Simulation summary

the aqueous reaction NH2OH + SiH(GeH3)3 → Si(GeH3)3(ONH2) + H2, undissociated molecules at 1 mol/L in pure water, no explicit solvent by ωB97M-V/C-PCM//B3LYP-D4 (remark: checked against only a few measurements) -> Gibbs free energy change for the reaction at 25 °C -37.3 kJ/mol
m-HfO2(-111) bearing 2.3 nm⁻² terminal and 2.3 nm⁻² bridging OH, then dosed with 6.1 nm⁻² HCl, recoil ejection of HCl from the surface, single-trajectory MD, 0.3374 eV outward-normal recoil of the intact HCl, which has no covalent bonds to the surface and Cl outermost, 1.31 nm² cell, 0 K by r2SCAN molecular dynamics -> force on the HCl group directed back towards the surface at 40.3 fs 0.19 eV/Å, force on the HCl group directed back towards the surface at 85.3 fs 0.16 eV/Å, force on the HCl group directed back towards the surface at 142.3 fs 0.11 eV/Å
perovskite cell of 8 CaTiO3 units with co-substitution of 1 Ca by Na and 1 Ti by Ta, P1, one SQS, σij = 0, pseudocubic frame with a ≤ b ≤ c by r2SCAN+rVV10 (remark: not checked against measurements) -> lattice parameter along the a axis 3.814 Å, lattice constant b 3.818 Å, length of lattice vector c 3.829 Å, volume per formula unit 55.75 Å3
otherwise H-covered Si(110), gain peak (mostly the umbrella of CH3 bonded to Si) in the infrared difference spectrum (after less before, reacting groups only, field normal to the surface, 20 cm-1 line width) of the step Ga(CH3)3(g) → Ga(CH3)2* + CH3* (at two bonded surface atoms (bare Si and bare Si)), 1.3 nm² cell by r2SCAN+rVV10 (remark: the product may have lower forms) -> harmonic normal-mode frequency 1244 cm-1
amorphous As2Se3, reaction As-As + H2 → As-H + H-As of one molecule with one As-As bond, lowest found in a search over such bonds by PBE0-D3(BJ) on r2SCAN+rVV10 geometries (remark: barely checked against measurements; a learned potential made the glass; probably about 0.2 eV too low, to judge by coupled cluster on molecules) -> ETS (vs. free gas + empty glass) 1.81 eV
reaction Rh(CH2CHCHCH2)(Cp)* → Rh(CH2CHCHCH2)* + (Cp)* on Rh(111) precovered with 12.7 H per nm², slab area 1.57 × 10⁻¹⁴ cm² per cell by harmonic transition-state theory on optB88-vdW//rev-vdW-DF2 (remark: the same calculation in rev-vdW-DF2 missed its lab check on clean surfaces' barriers; may be too fast, as any rise to the separated fragments isn't counted) -> base-10 logarithm of the reaction probability per incident gas molecule at 300 °C, if not blocked by the layer 0.0
Ta (Im-3m), gallium atoms randomly occupying tantalum lattice sites, defect-to-lattice-site ratio 12.0:100, frozen ions, orientationally averaged by LDA + Kubo-Greenwood on PBEsol geometries -> residual electrical resistivity 60.3 μΩ-cm, residual electrical resistivity normalized by defect concentration 5.0 μΩ cm per % of sites
an O vacancy with 2 N in place of 2 O beside it near the interface of amorphous SiO2 on amorphous InGaZnO4 (model 2), 2.3 Å into the amorphous InGaZnO4 from interface 1 by HSE (remark: one site in one model; shallow levels aren't counted; involves a charge at which two N have bonded as N2 or its anion; the defect moves or rebonds away from this site; includes a wider rearrangement of the stack; its depth differs with its charge) -> stable charge state q at EF = EV (amorphous InGaZnO4) 6 e
OH* on (CH3)3CN-precovered Mo(321), 3.0 (CH3)3CN nm⁻², slab area 1.67 × 10⁻¹⁴ cm² per cell by optB88-vdW//rev-vdW-DF2 (remark: the same calculation in rev-vdW-DF2 missed its lab check on clean surfaces; the layer has a lower arrangement that the search missed; the search may have missed a lower arrangement of the layer; the clean surface's cell may differ in width) -> adsorption energy difference from the bare surface (positive if weaker) 0.15 eV
missing aluminum atom near the interface of Al0.25Ga0.75N coherently grown on GaN(0001), distance 1.6 Å into the Al0.25Ga0.75N from interface 1, Ga-face GaN(0001) against Al0.25Ga0.75N, site coordinated by 4 N by HISS (remark: one site in one model; a broken-symmetry spin state; the same calculation in HSE06 missed its lab check) -> U_eff (q = 0) 0.24 eV
hydroxylated monoclinic ZrO2(001), with 7.5 bridging OH per nm², after replacing 1.9 OH per nm² by F, reaction OH(surface) + 1/2 F2(g) → F(surface) + 1/2 O2(g) + 1/2 H2(g), 1.07 nm² cell by RPBE//r2SCAN+rVV10 (remark: not checked against measurements) -> mean ΔE_rxn from zero up to this coverage -0.92 eV
h-BN (P63/mmc), B on N's site next to O on N's site, at the measured lattice, charge -1, atom: O with 3 B at 1.44 to 1.59 Å, part of the defect by HSE06 ΔSCF on r2SCAN geometries (remark: such values missed their lab check) -> O 1s core-level binding energy shift relative to substitutional O on the N site in charge state +1 -2.59 eV
4H-SiC (P63mc), Cl on C's site next to a vacancy of Si, in its lowest form at each charge by HSE (remark: the spin is unsure; not checked against measurements) -> V_rel (q = +1, EF = VBM) 7.5 Å3, trace of the relaxation volume tensor for q = +1, EF at the CBM 7.9 Å3, biaxial strain coefficient of the formation energy ((001) plane, tensile strain positive) in charge state +1, Fermi energy at the valence-band maximum -224 meV/%, strain sensitivity of the defect formation energy under [100] uniaxial tensile stress, signed minimum over orientations (q = +1, Fermi level at VBM) -103 meV/%, maximum strain derivative of the defect formation energy over orientations, uniaxial tension along [100], charge state +1, Fermi level at the VBM -81 meV/%
the reaction AlHCl* → AlCl* + H* on Al/Cu-terminated η2-CuAl(001) (axes b < c < a) by harmonic transition-state theory on RPBE//rev-vdW-DF2 -> base-10 logarithm of the forward reaction rate constant in s⁻¹ at 200 °C 3.2, base-10 logarithm of the forward reaction rate constant in s⁻¹ at 300 °C 4.9, base-10 logarithm of the forward reaction rate constant in s⁻¹ at 400 °C 6.1, base-10 logarithm of the per-site reverse rate constant in s⁻¹ at 300 °C and unit coverages 8.2
NiSi2 (Fm-3m), cubic fluorite, shear plane (001), shear direction [100], all other σij = 0 by r²SCAN -> Cauchy shear stress τ under 19.2% shear deformation 11.0 GPa, Cauchy shear stress τ under 20.1% shear deformation 10.9 GPa, Cauchy shear stress τ under 21% shear deformation 10.8 GPa, Cauchy shear stress τ under 24.5% shear deformation 11.2 GPa, Cauchy shear stress τ under 28% shear deformation 11.0 GPa, Cauchy shear stress τ under 31.5% shear deformation 10.8 GPa
short-circuited metal-insulator-metal stack (metal: Pt(111), insulator: wurtzite Al0.67Sc0.33N(0001)), 8 cation planes, ordered alloy with zigzag chains of the minority cation, fcc Pt strained to the film, abrupt single-domain model, first metal plane of the top electrode replaced by Ru, polarization pointing away from the top interface by PBEsol with a finer k-mesh on r2SCAN+rVV10 geometries (remark: the same calculation in HSE06 missed its lab check; an electrode reconstructed) -> electron injection barrier at the electrode from which the polarization points away 1.32 eV, n-type Schottky barrier with polarisation pointing towards the interface 1.90 eV, p-type Schottky barrier with polarisation pointing away from the interface 1.56 eV, p-type Schottky barrier with polarisation pointing towards the interface 0.98 eV
a-Si2N2O with coverages of 1.7 nm⁻² for NH2, 3.4 nm⁻² for OH and 3.4 nm⁻² for NH, etch step (*N)(*O)2Si(NH2) + HCl(g) → (*N)(*O)SiCl(NH2) + *OH (HCl breaking the Si-O back bond), site: Si, initial bonds: O 1.63 Å, O 1.64 Å, N 1.71 Å, N 1.72 Å, bond broken: 1.63 Å, cell area: 1.18 nm² by r2SCAN+rVV10 (remark: one patch of a glass that a learned potential made; one site of one small amorphous model; the saddle covers only a later part of the step; the surface is metastable, as it has a lower form) -> Si-Cl distance at the transition state (a bond that the reaction forms) 2.34 Å, O-H distance at the transition state (a bond that the reaction forms) 0.97 Å, scissile Cl–H bond length in the transition structure 2.43 Å, scissile Si–O bond length in the transition structure 1.95 Å
Al(CH3CH(CH2)CH3)2(acac) adsorbed on Al/Cu-terminated θ-CuAl2(101), acac: acetylacetonate by r2SCAN+rVV10//rev-vdW-DF2 (remark: the same calculation in rev-vdW-DF2 missed its lab check on binding energies) -> adsorption free energy in the harmonic approximation at 200 °C and 10 Pa 0.29 eV, adsorption free energy in the harmonic approximation at 300 °C and 10 Pa 0.63 eV, adsorption free energy in the harmonic approximation at 400 °C and 10 Pa 0.97 eV
WC (P-6m2), Pt-for-C substitution by r²SCAN -> net Bader charge of platinum -0.87 e, magnetic moment on the Pt atom 0 μ_B, relaxation volume ΔV_rel 16.0 Å3, shortest Pt-W interatomic distance 2.40 Å, shortest Pt-C interatomic distance 2.83 Å
hydroxylated MgO(111) with 13.1 bridging OH groups per nm², band of the antisymmetric deformation of CH3 bonded to N (12 modes per cell) at the reacting site after the step O-H* + Hf(NMe2)4 → O-Hf(NMe2)3* + HNMe2, computational cell 0.9 nm² in area by GGA-PBEsol (remark: such values missed their lab check in r2SCAN+rVV10; the product may have lower forms) -> intensity-weighted centroid of the harmonic frequencies 1410 cm-1
W(100) without adsorbates, one impact of a neutral 25 eV He atom, normal incidence, impact parameters 1.86 and 1.99 Å to two top-layer W atoms, slab at 0 K, depth measured from the topmost host atom, positive inward by r2SCAN molecular dynamics (remark: one trajectory, not a mean) -> kinetic energy (KE) of the bombarding particle after 12.4 fs 11.77 eV, kinetic energy (KE) of the bombarding particle after 14.9 fs 17.08 eV, kinetic energy (KE) of the bombarding particle after 28.4 fs 0.72 eV, kinetic energy (KE) of the bombarding particle after 50.9 fs 11.17 eV, kinetic energy (KE) of the bombarding particle after 125.9 fs 2.29 eV, kinetic energy (KE) of the bombarding particle after 276.3 fs 0.95 eV
MoCl5/hexagonal La2O3(0001) (clean), associative (non-dissociative) adsorption at 0.83 nm⁻² by HSE06-D3//r2SCAN+rVV10 (remark: not checked against measurements) -> E_slab+ads − E_slab − E_ads,free -4.06 eV
ZrSi2 (Cmcm), Ca-for-Si substitution, energetically preferred site among the inequivalent ones by PBEsol on r2SCAN geometries (remark: not checked against measurements) -> solution energy of Ca relative to bulk Ca and bulk Si 2.26 eV
one S atom on free-standing monolayer h-BN, 21.8° tilt grain boundary (pentagons and heptagons, B–B bonds), permeation TS, relaxed defect asymmetric about the sheet plane, one side designated upper by r2SCAN+rVV10 (remark: bonds of the sheet break open; the gap may be that of the cell's other boundary) -> calculated E_LUMO − E_HOMO at Γ (96 sheet atoms per periodic cell) 2.61 eV